Computed values

Crystal & Symmetry & Functional & Result \\
\hline
BeSiAs2 & Pmn21 & PBEsol & shear modulus (Hill average) 55.38 GPa; Young's modulus (Hill average) 134.8 GPa; highest zone-centre vibration of the computed cell 563.0 cm⁻¹; Poisson's ratio (Hill average) 0.217; longitudinal speed of sound in a polycrystal 6.106 km/s; transverse speed of sound in a polycrystal 3.672 km/s \\
ZnGaSnSb3 & Imm2 & SevenNet-0 (machine-learned potential) & shear modulus (Hill average) 10.11 GPa; Young's modulus (Hill average) 28.02 GPa; Poisson's ratio (Hill average) 0.386; longitudinal speed of sound in a polycrystal 3.189 km/s; transverse speed of sound in a polycrystal 1.374 km/s; elastic Debye temperature 145.6 K \\
CoCuSn6 & R-3 & PET-OMat-S (machine-learned potential) & shear modulus (Hill average) 13.62 GPa; Young's modulus (Hill average) 37.87 GPa; elastic constant C11 83.12 GPa; elastic constant C12 58.39 GPa; elastic constant C13 50.44 GPa; elastic constant C33 56.07 GPa \\
Sn2SbTeSe3 & C2 & SevenNet-0 (machine-learned potential) & shear modulus (Hill average) 7.86 GPa; Young's modulus (Hill average) 21.31 GPa; highest zone-centre vibration of the computed cell 159.7 cm⁻¹; energy of mixing from Sn2SbSe4 and Sn2SbTe4 in the Fdd2 structure -6.100 meV/atom; Poisson's ratio (Hill average) 0.356; longitudinal speed of sound in a polycrystal 2.525 km/s \\
TaNbAsP & Cm & PET-MAD-S 1.6 (machine-learned potential) & shear modulus (Hill average) 99.44 GPa; Young's modulus (Hill average) 248.2 GPa; highest zone-centre vibration of the computed cell 374.0 cm⁻¹; energy of mixing from Nb2AsP and Ta2AsP in the Cm structure 0.817 meV/atom; Poisson's ratio (Hill average) 0.248; longitudinal speed of sound in a polycrystal 5.598 km/s \\
CaMnF6 & Fm-3m & PET-OMat-S (machine-learned potential) & shear modulus (Hill average) 26.35 GPa; Young's modulus (Hill average) 68.89 GPa; elastic constant C11 153.9 GPa; elastic constant C12 12.46 GPa; elastic constant C44 11.60 GPa; Poisson's ratio (Hill average) 0.307 \\
Ag2AlGaSSe3 & P1 & PET-OMat-S (machine-learned potential) & shear modulus (Hill average) 18.01 GPa; Young's modulus (Hill average) 48.49 GPa; highest zone-centre vibration of the computed cell 389.9 cm⁻¹; energy of mixing from Ag2Al2SSe3 and Ag2Ga2SSe3 in the C2 structure 1.240 meV/atom; Poisson's ratio (Hill average) 0.346; longitudinal speed of sound in a polycrystal 3.942 km/s \\
HfRhCoGa & F-43m & MACE-MPA-0 (machine-learned potential) & shear modulus (Hill average) 58.11 GPa; Young's modulus (Hill average) 158.8 GPa; elastic constant C11 237.8 GPa; elastic constant C12 178.5 GPa; elastic constant C44 90.98 GPa; Poisson's ratio (Hill average) 0.366 \\
Sn5Ge7 & Cm & PET-OMat-S (machine-learned potential) & shear modulus (Hill average) 30.21 GPa; Young's modulus (Hill average) 74.74 GPa; Poisson's ratio (Hill average) 0.237; Vickers hardness (empirical estimate) 4.562 GPa \\
Nb4W2SiGe3 & Amm2 & MACE-MPA-0 (machine-learned potential) & shear modulus (Hill average) 94.53 GPa; Young's modulus (Hill average) 245.9 GPa; highest zone-centre vibration of the computed cell 378.2 cm⁻¹; energy of mixing from Nb2WSi2 and Nb2WGe2 in the P4/mbm structure 4.191 meV/atom; Poisson's ratio (Hill average) 0.300; longitudinal speed of sound in a polycrystal 5.653 km/s \\
Ta3IrRh2 & P4/mmm & PET-MAD-S 1.6 (machine-learned potential) & shear modulus (Hill average) 67.99 GPa; Young's modulus (Hill average) 184.9 GPa; elastic constant C11 368.7 GPa; elastic constant C12 140.2 GPa; elastic constant C13 148.9 GPa; elastic constant C33 364.6 GPa \\
Mg2Hg2SeTe3 & Pm & PET-MAD-S 1.6 (machine-learned potential) & shear modulus (Hill average) 12.63 GPa; Young's modulus (Hill average) 34.21 GPa; highest zone-centre vibration of the computed cell 263.3 cm⁻¹; Poisson's ratio (Hill average) 0.354; longitudinal speed of sound in a polycrystal 3.119 km/s; transverse speed of sound in a polycrystal 1.483 km/s \\